{"formula": "Ba2VO4", "sg": "P21/c, No. 14", "case": "O-site P (site 3 of 4), sublattice concentration 1/16", "xc": "hybrid DFT (HSE06)", "remark": "doubtful", "calculated widest band gap in the vicinity of the Fermi level [eV]": 2.057}
{"formula": "Cu9Zn2Ge", "sg": "P4/mmm, No. 123", "case": "neutral Zn on the Ge site, 48-atom simulation cell, with respect to the elemental phases", "xc": "r²SCAN+D3(BJ)-ATM", "formation energy E_f [eV]": -0.33}
{"formula": "Mn3Ru2CoAs3", "sg": "Amm2, No. 38", "case": "(010) face, 16.5 Å thick film", "xc": "PBEsol+DMFT", "calculated energy gap [eV]": 0.00}
{"formula": "Zr6RhAl2", "sg": "P-62m, No. 189", "case": "Al-site Hg, sublattice concentration 1/6", "xc": "r²SCAN+SOC", "remark": "doubtful", "substitution energy E_sub [eV]": 0.58}